Simulation summary

| Compound | Symmetry | Case | Method | Remark | Result |
|---|---|---|---|---|---|
| monoclinic ZrO2 | P21/c, no. 14 | silicon–titanium complex (Si_Zr–Ti_Zr), charge 0, atom: Ti with 7 O at 1.87 to 2.38 Å and 1 Si at 2.87 Å, part of the defect | r2SCAN ΔSCF | such values missed their lab check, which had only other elements | core-level Ti 2p binding-energy shift (relative to Ti on Zr's site at charge 0) 0.03 eV; initial-state part of the Ti 2p shift (relative to Ti on Zr's site at charge 0) 0.00 eV; final-state (screening) part of the Ti 2p shift (relative to Ti on Zr's site at charge 0) 0.03 eV |
| Ti3AlC(001)/monoclinic HfO2(001)/Ti3AlC(001) | - | Ti atom (bonded to 2 C at 2.02 Å, 1 O at 2.05 Å and 2 Al at 2.83 to 2.91 Å; bonded to the added O; 2.2 Å into the electrode from the electrode's other outer plane) at interstitial O (4.1 Å into the electrode from the electrode's outer plane) in a stack | LAK ΔSCF on r2SCAN geometries | atoms' shifts narrowly missed their lab check; one small model of the interface; the stack's own moments are left out | core-level Ti 2p binding-energy shift (relative to the same atom without the defect) 0.29 eV |
| rutile TiO2 | - | aluminum–vacancy complex (Al_Ti–V_O), charge +1, atom: Ti with 5 O at 1.77 to 1.97 Å, 2.2 Å from the defect | r2SCAN ΔSCF | such values missed their lab check, which had only other elements | core-level Ti 2p binding-energy shift (relative to the perfect crystal) -0.26 eV; initial-state part of the Ti 2p shift (relative to the perfect crystal) -0.38 eV; final-state (screening) part of the Ti 2p shift (relative to the perfect crystal) 0.12 eV |
| amorphous SiO2 between TiN(001) electrodes with 1.7 more O per nm² | - | Ti atom (bonded to 5 N at 2.06 to 2.15 Å and 1 O at 2.12 Å; bonded to the added O; 2.2 Å into the electrode from the electrode's outer plane) at O on N's site (in the electrode's outer plane) in a stack | LAK ΔSCF on r2SCAN geometries | atoms' shifts narrowly missed their lab check; one small model of the interface | core-level Ti 2p binding-energy shift (relative to the same atom without the defect) 0.04 eV |
| HfSiO4 | I41/amd, no. 141 | titanium–hydrogen complex (Ti_Hf–H_i), charge +1, atom: Ti with 8 O at 1.91 to 2.33 Å, part of the defect | PBEsol ΔSCF on r2SCAN geometries | such values missed their lab check, which had only other elements | core-level Ti 2p binding-energy shift (relative to Ti on Hf's site at charge 0) 0.34 eV |
| orthorhombic Hf0.5Zr0.5O2 between TiN(111) electrodes with 5.6 more O per nm² | - | Ti atom (bonded to 3 N at 2.03 to 2.08 Å, 1 O at 2.37 Å and 1 Si at 2.54 Å; bonded to the added Si; in the electrode's outer plane that the polarization points towards) at Si on Hf's site (2.0 Å into the orthorhombic Hf0.5Zr0.5O2 from the electrode's outer plane that the polarization points towards) in a stack | PBEsol ΔSCF on r2SCAN geometries | atoms' shifts narrowly missed their lab check; one small model of the interface; the oxide has a head-to-head domain wall; includes a wider rearrangement of the stack; atoms move off their sites | core-level Ti 2p binding-energy shift (relative to the same atom without the defect) -0.52 eV; initial-state part of the Ti 2p shift (relative to the same atom without the defect) -0.69 eV; final-state (screening) part of the Ti 2p shift (relative to the same atom without the defect) 0.17 eV |
| MIM structure with a monoclinic ZrO2(010) dielectric, TiN(001) electrodes and 5.5 × 10¹⁴ cm⁻² of excess O | - | Ti atom (bonded to 1 O at 1.83 Å, 4 N at 1.95 to 2.23 Å and 1 F at 2.36 Å; bonded to the added F; in the electrode's outer plane) at F on N's site (in the electrode's outer plane) in a stack | LAK ΔSCF on r2SCAN geometries | atoms' shifts narrowly missed their lab check; one small model of the interface | core-level Ti 2p binding-energy shift (relative to the same atom without the defect) -0.24 eV |
| 4H-SiC | - | titanium–oxygen complex (Ti_Si–O_i), 4H polytype, charge 0, on the C site with 4 Si at 1.88 to 1.90 Å and the Si site with 4 C at 1.88 to 1.89 Å, atom: Ti with 1 O at 1.91 Å and 4 C at 2.01 to 2.04 Å, part of the defect | r2SCAN ΔSCF | such values missed their lab check, which had only other elements | core-level Ti 2p binding-energy shift (relative to Ti on Si's site at charge 0) -0.19 eV; initial-state part of the Ti 2p shift (relative to Ti on Si's site at charge 0) -0.22 eV; final-state (screening) part of the Ti 2p shift (relative to Ti on Si's site at charge 0) 0.03 eV |